Simulation summary

[r²SCAN] Ho2Ni2Pb(110) [Cmmm], top layer Ho, then Ni: mean in-plane tensile surface stress = 1.5 N/m
[r²SCAN] RuSi2 [Cmce], (110) surface, ending in Si over Si and Si: mean in-plane tensile surface stress = 0.4 N/m
[r2SCAN+rVV10] NiAs-type MgTe [P63/mmc], (10-10) surface, ending in Te over 2 Mg: mean in-plane tensile surface stress = 0.7 N/m
[r²SCAN] barium zirconium borate(0001) [R-3c], top layer half a plane of Ba, then BO3: mean in-plane tensile surface stress = -2.0 N/m
[r²SCAN] Ag2NiRhF8(010) [P2/m], top layer half a plane of NiF2, then Ag: mean in-plane tensile surface stress = 0.7 N/m
[r²SCAN] CoGe2 [Cmce], (201) surface, ending in Ge over Co2Ge2: mean in-plane tensile surface stress = 2.1 N/m
[r²SCAN] Hf2Co2Ir2GaAl [P-4m2], (001) surface, ending in half a plane of HfGa over CoIr: mean in-plane tensile surface stress = 3.2 N/m
[r2SCAN+rVV10] vanadium(V) oxyfluoride(010) [P21/c], top layer O, then F and F: mean in-plane tensile surface stress = 0.1 N/m
[r²SCAN] NaTi5Se8(20-1) [C2/m], top layer half a plane of Na, then Se: mean in-plane tensile surface stress = 0.0 N/m
[r²SCAN] Ni2Pt(001) [C2/m], top layer half a plane of Ni, then Ni and Pt: mean in-plane tensile surface stress = 1.3 N/m
[r²SCAN] ZnBeO2(110) [I-42d], top layer O, then ZnBe: mean in-plane tensile surface stress = -0.1 N/m
[r²SCAN] Co2GaGe2(01-11) [P-3m1], top layer Ge, then Co: mean in-plane tensile surface stress = 2.6 N/m